First-principles data

pristine RuAl(110), surface Ru atom (bonded to 6 Al and 4 Ru, and to Ti of the adsorbate; 0.1 Å below the adsorbate-free surface's top heavy atom) beside reacted TiCl4 (split into Cl3Ti (on Al and Ru) and Cl (on Al and Ru)), coverage = 1.00/nm2 by r²SCAN+rVV10 (remark: other products may be lower) → minimum bond distance r_min(Ru–Al) 2.58 Å, length of the longest ruthenium–aluminum bond 2.63 Å, shortest Ru–Ru bond 2.88 Å, longest Ru–Ru bond length 2.95 Å, Ru–Ti bond length to the adsorbate 2.14 Å